MgCaS2 (P3m1), (01-11) surface plane; r2SCAN+rVV10 (remark: may be polar); E_surf 0.8 J/m^2
Ac3GeSe2 (Immm), (001) surface plane; r2SCAN; E_surf 0.7 J/m^2
Cs2Ba4CuZn4Ge4Si25 (I-4), (112) surface; r2SCAN; E_surf 0.9 J/m^2
ZnBa3O4 (Cmm2), (201) surface plane; r2SCAN; E_surf 0.5 J/m^2
TiCdO3 (Pnma), (100) surface plane; r2SCAN; E_surf 1.1 J/m^2
PdBaLi (Pnma), (001) surface plane; r2SCAN; E_surf 0.6 J/m^2
Hf2Re (Cmcm), (011) surface; r2SCAN; E_surf 2.3 J/m^2
Sc2ZrRe3Os2 (R-3m), (0001) surface; r2SCAN; E_surf 2.6 J/m^2
NiCo2Si6 (Immm), (101) surface plane, spin polarisation off; r2SCAN; E_surf 1.6 J/m^2
CaAuSb (F-43m), (110) surface; r2SCAN; E_surf 0.7 J/m^2
Hf5Y4N10 (P2/m), (211) surface plane; r2SCAN; E_surf 1.3 J/m^2
Nb4S9 (R3m), (0001) surface plane; r2SCAN+D4; E_surf 0.1 J/m^2